Calculated properties

r²SCAN predicts that Ni$_6$Ca$_3$Si$_2$ (Im$\bar{3}$m) has a V/N of 15.3 Å3/atom.

r²SCAN gives the 193Ir Mössbauer resonance in IrNi$_4$Fe (Cmmm) an Ir quadrupole splitting of -0.50 mm/s, a principal EFG component V$_{zz}$ at the Ir site of -2.91 ×10²¹ V/m² and an EFG asymmetry (Ir) of 0.87.

r²SCAN gives Pt$_2$YSr (P4/mmm) a principal EFG component V$_{zz}$ at the Pt site of -4.76 ×10²¹ V/m² and an EFG asymmetry (Pt) of 0.00.

r²SCAN gives Zn$_4$B$_6$O$_{13}$ (I$\bar{4}$3m) (at T = 300 K) a median phonon group velocity (heat-carrying modes) of 4.3 km s⁻¹.

r²SCAN predicts that AlAuAg$_2$ (I4/mmm) has a principal EFG component V$_{zz}$ at the Ag site of -0.05 ×10²¹ V/m², a principal EFG component V$_{zz}$ at the Au site of -14.0 ×10²¹ V/m², an EFG asymmetry (Au) of 0.00, a magnitude of the Au quadrupole coupling constant of 185 MHz and a highest nuclear quadrupole resonance frequency of gold of 92.4 MHz.

r²SCAN predicts that Ga$_2$IrTi$_3$ (C2/c) has a principal EFG component V$_{zz}$ at the Ir site of -4.96 ×10²¹ V/m², an EFG asymmetry (Ir) of 0.34, a magnitude of the Ir quadrupole coupling constant of 97.8 MHz and a highest nuclear quadrupole resonance frequency of iridium of 49.9 MHz.

r2SCAN+SOC gives Al$_2$MnTi$_3$ (Cmmm) a MAE per unit volume of 0.013 MJ/m³ and a MAE of 0.0019 meV per magnetic atom.

r²SCAN predicts that In$_3$AuCa (I4mm) has a principal EFG component V$_{zz}$ at the Au site of -15.4 ×10²¹ V/m² and an EFG asymmetry (Au) of 0.00.

r2SCAN with HSE06 band edges predicts that V on Hf's site in HfO2 (Pca21) (in the growth that favours it most) (remark: further charges may be stable) has a defect formation energy at the valence band maximum (q = +1) of -1.23 eV, a defect formation energy at the valence band maximum (q = 0) of 0.94 eV, a defect formation energy at the valence band maximum (q = -1) of 3.70 eV and a defect formation energy at the valence band maximum (q = -2) of 8.25 eV.

r²SCAN predicts that CuPdBa$_6$ (P$\bar{3}$1c) has a principal EFG component V$_{zz}$ at the Ba site of -7.11 ×10²¹ V/m², an EFG asymmetry (Ba) of 0.30, a magnitude of the Ba quadrupole coupling constant of 40.6 MHz, a highest nuclear quadrupole resonance frequency of barium of 20.6 MHz, a principal EFG component V$_{zz}$ at the Pd site of 0.37 ×10²¹ V/m² and an EFG asymmetry (Pd) of 0.00.

r2SCAN+rVV10 gives monolayer Sb2Te3 on TaC(100) a vacuum level shift on adding the 2D layer of 0.619 eV.

r2SCAN+rVV10 gives Ba8SbP4 (C2/m) an E$_{form}$ of -1.13 eV per atom.

r2SCAN+SOC gives free carriers (electrons) in In$_4$IrSr (Pmma) (remark: The undoped crystal's own electrons and holes change the coefficient by 10 μV/K or more up to 10²¹ per cm³ at 300 K, up to 10²¹ at 600 K and up to 10²¹ at 900 K, and the second set's often at heavier doping and lower temperature too. Those values, of which some even have their sign reversed, hang on the overlap, and on giving electrons and holes the same relaxation time) a Seebeck coefficient at 600 K and a carrier concentration of 1e+18 cm⁻³ of 5 μV/K, a Seebeck coefficient at 600 K and a carrier concentration of 1e+19 cm⁻³ of 5 μV/K and a Seebeck coefficient at 600 K and a carrier concentration of 1e+20 cm⁻³ of 5 μV/K.

r²SCAN predicts that AlAu$_2$MgSr (I$\bar{4}$m2) has a principal EFG component V$_{zz}$ at the Au site of 18.4 ×10²¹ V/m², an EFG asymmetry (Au) of 0.27, a magnitude of the Au quadrupole coupling constant of 243 MHz and a highest nuclear quadrupole resonance frequency of gold of 123 MHz.

r2SCAN+SOC predicts that CaFeB (P4/nmm) has a MAE per unit volume of -0.17 MJ/m³ and a MAE of -0.054 meV per magnetic atom.

r²SCAN predicts that Ir$_6$Nb$_7$ (R$\bar{3}$m) has a principal EFG component V$_{zz}$ at the Ir site of -17.7 ×10²¹ V/m², an EFG asymmetry (Ir) of 0.53, a magnitude of the Ir quadrupole coupling constant of 348 MHz and a highest nuclear quadrupole resonance frequency of iridium of 182 MHz.